Computed values

Compound & System & Method & Remark & Result \\
\hline
otherwise H-covered diamond(110) & reaction H(g) + CH3* → CH2* + H2(g) (abstraction by a radical) at a surface C atom, a neighbouring C bears H, 1.07 nm² cell & transition-state theory on rev-vdW-DF2//r2SCAN+rVV10 & r2SCAN+rVV10 missed its lab check on barriers & log10 of the rate of crossing the barrier in s⁻¹ (from the gas at 1 Torr, per free site, 900 °C) 5.4; log10 of the rate of crossing the barrier in s⁻¹ (from the gas at 1 Torr, per free site, 1100 °C) 5.3 \\
α-quartz SiO2(10-10) with 7.6 vicinal silanols per nm² & reaction O-H* + Si2Cl6 → O-Si(SiCl3)Cl2* + HCl (first ligand exchange; SiCl3 = trichlorosilyl), 1.31 nm² cell & transition-state theory on HSE06-D3(BJ)//r2SCAN+rVV10 & r2SCAN+rVV10 missed its lab check on barriers & log10 of the rate of crossing the barrier in s⁻¹ (from the gas at 1 Torr, per free site, 100 °C) -1.5; log10 of the rate of crossing the barrier in s⁻¹ (from the gas at 1 Torr, per free site, 200 °C) -1.4; log10 of the rate of crossing the barrier in s⁻¹ (from the gas at 1 Torr, per free site, 300 °C) -1.2; log10 of the rate of crossing the barrier in s⁻¹ (from the gas at 1 Torr, per free site, 400 °C) -1.1; log10 of the rate constant of crossing the barrier in s⁻¹ (from the adsorbed state, 100 °C) 3.1; log10 of the rate constant of crossing the barrier in s⁻¹ (from the adsorbed state, 200 °C) 4.9 \\
Ge(100) (2×1) surface with two H per dimer, one on each dimer atom & reaction Ge-H* + ZrCl4 → Ge-ZrCl3* + HCl (ligand exchange on a hydrogen-ended surface), 1.28 nm² cell & transition-state theory on HSE06-D3(BJ)//r2SCAN+rVV10 & not checked against measurements; the products lie above the transition state & log10 of the rate of crossing the barrier in s⁻¹ (from the gas at 1 Torr, per free site, 100 °C) -6.6; log10 of the rate of crossing the barrier in s⁻¹ (from the gas at 1 Torr, per free site, 200 °C) -4.8; log10 of the rate of crossing the barrier in s⁻¹ (from the gas at 1 Torr, per free site, 300 °C) -3.6; log10 of the rate of crossing the barrier in s⁻¹ (from the gas at 1 Torr, per free site, 400 °C) -2.8; log10 of the rate constant of crossing the barrier in s⁻¹ (from the adsorbed state, 100 °C) -5.3; log10 of the rate constant of crossing the barrier in s⁻¹ (from the adsorbed state, 200 °C) -1.4 \\
H-covered GaP(001)-2×2 & reaction Si2H6(g) + H* → SiH3* + SiH4(g) (exchange with a surface group; the molecule's Si atom bonds to the surface group's H atom, and the rest of the molecule stays on the surface) at a surface P atom, one H on each dimer, 1.18 nm² cell & transition-state theory on rev-vdW-DF2//r2SCAN+rVV10 & not checked against measurements & log10 of the rate of crossing the barrier in s⁻¹ (from the gas at 1 Torr, per free site, 400 °C) -6.2; log10 of the rate of crossing the barrier in s⁻¹ (from the gas at 1 Torr, per free site, 550 °C) -4.5; log10 of the rate of crossing the barrier in s⁻¹ (from the gas at 1 Torr, per free site, 700 °C) -3.2; log10 of the rate constant of crossing the barrier in s⁻¹ (from the adsorbed state, 400 °C) 1.0; log10 of the rate constant of crossing the barrier in s⁻¹ (from the adsorbed state, 550 °C) 3.2; log10 of the rate constant of crossing the barrier in s⁻¹ (from the adsorbed state, 700 °C) 4.7 \\
fluorinated α-Al$_{2}$O$_{3}$(0001) with 15.3 F/nm² & ligand transfer F* + AlCl2(CH3) → Cl* + AlFCl(CH3), which hands Cl to a top Al atom (originally bonded to 3 O and 3 F), 1.37 nm² cell & transition-state theory on ωB97M-V//r2SCAN+rVV10 & r2SCAN+rVV10 missed its lab check on barriers; a surface atom is also pulled from its site; the products lie above the transition state & log10 of the rate of crossing the barrier in s⁻¹ (from the gas at 1 Torr, per free site, 150 °C) -12.3; log10 of the rate of crossing the barrier in s⁻¹ (from the gas at 1 Torr, per free site, 250 °C) -9.9; log10 of the rate of crossing the barrier in s⁻¹ (from the gas at 1 Torr, per free site, 350 °C) -8.2; log10 of the rate constant of crossing the barrier in s⁻¹ (from the adsorbed state, 150 °C) -4.7; log10 of the rate constant of crossing the barrier in s⁻¹ (from the adsorbed state, 250 °C) -1.5; log10 of the rate constant of crossing the barrier in s⁻¹ (from the adsorbed state, 350 °C) 0.6 \\
bare GaAs(110) & etch step *Ga + *AsH2 + HF(g) → *Ga-F + AsH3(g) (HF turning AsH2 into AsH3; once the site has reacted with 2 HF), 1.35 nm² cell & transition-state theory on rev-vdW-DF2//r2SCAN+rVV10 & not checked against measurements; the products lie above the transition state & log10 of the rate of crossing the barrier in s⁻¹ (from the gas at 1 Torr, per free site, 250 °C) 4.8; log10 of the rate of crossing the barrier in s⁻¹ (from the gas at 1 Torr, per free site, 600 °C) 3.9 \\
β-Si3N4(0001) with 6.0 Si-H and 6.0 NH per nm² & etch step (*N)2(*NH)SiH + HCl(g) → (*N)(*NH)SiHCl + *NH (HCl breaking the Si-N back bond (to *N)), 1.50 nm² cell & transition-state theory on HSE06-D3(BJ)//r2SCAN+rVV10 & r2SCAN+rVV10 missed its lab check on barriers & log10 of the rate of crossing the barrier in s⁻¹ (from the gas at 1 Torr, per free site, 25 °C) -14.7; log10 of the rate of crossing the barrier in s⁻¹ (from the gas at 1 Torr, per free site, 250 °C) -7.3; log10 of the rate of crossing the barrier in s⁻¹ (from the gas at 1 Torr, per free site, 600 °C) -3.4; log10 of the rate constant of crossing the barrier in s⁻¹ (from the adsorbed state, 25 °C) -10.5; log10 of the rate constant of crossing the barrier in s⁻¹ (from the adsorbed state, 250 °C) -0.9; log10 of the rate constant of crossing the barrier in s⁻¹ (from the adsorbed state, 600 °C) 4.2 \\
clean AlAs(110) surface & reaction Sb(CH3)3(g) → Sb(CH3)2* + CH3* (dissociative adsorption; Sb(CH3)2 goes to the As atom and CH3 to the Al atom) at two bonded surface atoms (bare Al and bare As), 1.36 nm² cell & transition-state theory on HSE06-D3(BJ)//r2SCAN+rVV10 & r2SCAN+rVV10 missed its lab check on barriers; a higher saddle may lie on the way & log10 of the rate of crossing the barrier in s⁻¹ (from the gas at 1 Torr, per free site, 400 °C) -0.4; log10 of the rate of crossing the barrier in s⁻¹ (from the gas at 1 Torr, per free site, 550 °C) -0.1; log10 of the rate of crossing the barrier in s⁻¹ (from the gas at 1 Torr, per free site, 700 °C) 0.2; log10 of the rate constant of crossing the barrier in s⁻¹ (from the adsorbed state, 400 °C) 0.8; log10 of the rate constant of crossing the barrier in s⁻¹ (from the adsorbed state, 550 °C) 3.1; log10 of the rate constant of crossing the barrier in s⁻¹ (from the adsorbed state, 700 °C) 4.7 \\
Si(111) surface covered with adsorbed fluorine & reaction H(g) + F* → HF(g) (abstraction by a radical) at a surface Si atom, 1.15 nm² cell & transition-state theory on HSE06-D3(BJ)//r2SCAN+rVV10 with a ωB97M-V cluster correction & r2SCAN+rVV10 missed its lab check on barriers & log10 of the rate of crossing the barrier in s⁻¹ (from the gas at 1 Torr, per free site, 400 °C) -1.2; log10 of the rate of crossing the barrier in s⁻¹ (from the gas at 1 Torr, per free site, 600 °C) 0.7; log10 of the rate of crossing the barrier in s⁻¹ (from the gas at 1 Torr, per free site, 800 °C) 2.0; log10 of the rate of crossing the barrier in s⁻¹ (from the gas at 1 Torr, per free site, 1000 °C) 2.8 \\
bare Si0.5Ge0.5(100), with buckled dimers (p(2×2)) & etch step PF3(g) → F (on 1 Si) + PF2 (on 1 Ge) (PF3 breaking its P-F bond), 1.22 nm² cell & transition-state theory on rev-vdW-DF2//r2SCAN+rVV10 & not checked against measurements; a higher saddle may lie on the way; one random arrangement of the alloy & log10 of the rate of crossing the barrier in s⁻¹ (from the gas at 1 Torr, per free site, 25 °C) 4.1; log10 of the rate of crossing the barrier in s⁻¹ (from the gas at 1 Torr, per free site, 250 °C) 3.0; log10 of the rate of crossing the barrier in s⁻¹ (from the gas at 1 Torr, per free site, 600 °C) 2.6; log10 of the rate constant of crossing the barrier in s⁻¹ (from the adsorbed state, 25 °C) 5.9; log10 of the rate constant of crossing the barrier in s⁻¹ (from the adsorbed state, 250 °C) 8.9; log10 of the rate constant of crossing the barrier in s⁻¹ (from the adsorbed state, 600 °C) 10.6 \\
TiN(111), with a full layer of NH in the places of the next N & reaction N-H* + SiCl4 → N-SiCl3* + HCl (first ligand exchange), 0.93 nm² cell & transition-state theory on RPBE//r2SCAN+rVV10 & r2SCAN+rVV10 missed its lab check on barriers; a higher saddle may lie on the way & log10 of the rate of crossing the barrier in s⁻¹ (from the gas at 1 Torr, per free site, 100 °C) -28.5; log10 of the rate of crossing the barrier in s⁻¹ (from the gas at 1 Torr, per free site, 200 °C) -22.2; log10 of the rate of crossing the barrier in s⁻¹ (from the gas at 1 Torr, per free site, 300 °C) -18.1; log10 of the rate of crossing the barrier in s⁻¹ (from the gas at 1 Torr, per free site, 400 °C) -15.2 \\
clean InAs(110) & reaction As(CH3)3(g) → As(CH3)2* + CH3* (dissociative adsorption; As(CH3)2 goes to the As atom and CH3 to the In atom) at two bonded surface atoms (bare In and bare As), 1.57 nm² cell & transition-state theory on rev-vdW-DF2//r2SCAN+rVV10 & r2SCAN+rVV10 missed its lab check on barriers; a lower path may exist & log10 of the rate of crossing the barrier in s⁻¹ (from the gas at 1 Torr, per free site, 400 °C) -8.6; log10 of the rate of crossing the barrier in s⁻¹ (from the gas at 1 Torr, per free site, 550 °C) -6.6; log10 of the rate of crossing the barrier in s⁻¹ (from the gas at 1 Torr, per free site, 700 °C) -5.2; log10 of the rate constant of crossing the barrier in s⁻¹ (from the adsorbed state, 400 °C) -2.7; log10 of the rate constant of crossing the barrier in s⁻¹ (from the adsorbed state, 550 °C) 0.3; log10 of the rate constant of crossing the barrier in s⁻¹ (from the adsorbed state, 700 °C) 2.3 \\
bare zinc-blende ZnS(110) & etch step COF2(g) → COF (on 1 S) + F (on 1 Zn) (COF2 breaking its C-F bond), 1.22 nm² cell & transition-state theory on rev-vdW-DF2//r2SCAN+rVV10 & not checked against measurements; a lower path may exist & log10 of the rate of crossing the barrier in s⁻¹ (from the gas at 1 Torr, per free site, 25 °C) -8.0; log10 of the rate of crossing the barrier in s⁻¹ (from the gas at 1 Torr, per free site, 250 °C) -4.2; log10 of the rate of crossing the barrier in s⁻¹ (from the gas at 1 Torr, per free site, 600 °C) -1.9; log10 of the rate constant of crossing the barrier in s⁻¹ (from the adsorbed state, 25 °C) -2.9; log10 of the rate constant of crossing the barrier in s⁻¹ (from the adsorbed state, 250 °C) 3.4; log10 of the rate constant of crossing the barrier in s⁻¹ (from the adsorbed state, 600 °C) 6.8 \\
bare rutile GeO2(110) & etch step COF2(g) → COF (on 1 O) + F (on 1 Ge) (COF2 breaking its C-F bond), 1.07 nm² cell & transition-state theory on r2SCAN+rVV10 & not checked against measurements; sensitive to the slab's thickness & log10 of the rate of crossing the barrier in s⁻¹ (from the gas at 1 Torr, per free site, 250 °C) 2.1; log10 of the rate of crossing the barrier in s⁻¹ (from the gas at 1 Torr, per free site, 600 °C) 1.8; log10 of the rate constant of crossing the barrier in s⁻¹ (from the adsorbed state, 25 °C) 1.5; log10 of the rate constant of crossing the barrier in s⁻¹ (from the adsorbed state, 250 °C) 6.2; log10 of the rate constant of crossing the barrier in s⁻¹ (from the adsorbed state, 600 °C) 8.7 \\
LaF3(0001) & ligand transfer F* + SiFCl3 → Cl* + SiF2Cl2, which hands Cl to a top La atom (originally bonded to 9 F), 1.33 nm² cell & transition-state theory on r2SCAN+rVV10 & this method missed its lab check on barriers; a lower path may exist; other bonds change too & log10 of the rate of crossing the barrier in s⁻¹ (from the gas at 1 Torr, per free site, 150 °C) 3.5; log10 of the rate of crossing the barrier in s⁻¹ (from the gas at 1 Torr, per free site, 250 °C) 2.9; log10 of the rate of crossing the barrier in s⁻¹ (from the gas at 1 Torr, per free site, 350 °C) 2.6; log10 of the rate constant of crossing the barrier in s⁻¹ (from the adsorbed state, 150 °C) 7.3; log10 of the rate constant of crossing the barrier in s⁻¹ (from the adsorbed state, 250 °C) 8.3; log10 of the rate constant of crossing the barrier in s⁻¹ (from the adsorbed state, 350 °C) 9.0 \\
otherwise uncovered (10$\bar{1}$0) surface of GaN & reaction N2H4(g) + C2H5* → N2H3* + C2H6(g) (exchange with a surface group; the molecule's H atom bonds to the surface group's C atom, and the rest of the molecule stays on the surface) at a surface Ga atom, a neighbouring N bears H, 1.32 nm² cell & transition-state theory on rev-vdW-DF2//r2SCAN+rVV10 & not checked against measurements & log10 of the rate of crossing the barrier in s⁻¹ (from the gas at 1 Torr, per free site, 700 °C) 1.6; log10 of the rate of crossing the barrier in s⁻¹ (from the gas at 1 Torr, per free site, 900 °C) 1.6; log10 of the rate of crossing the barrier in s⁻¹ (from the gas at 1 Torr, per free site, 1100 °C) 1.7; log10 of the rate constant of crossing the barrier in s⁻¹ (from the adsorbed state, 700 °C) 3.9; log10 of the rate constant of crossing the barrier in s⁻¹ (from the adsorbed state, 900 °C) 5.6; log10 of the rate constant of crossing the barrier in s⁻¹ (from the adsorbed state, 1100 °C) 6.8 \\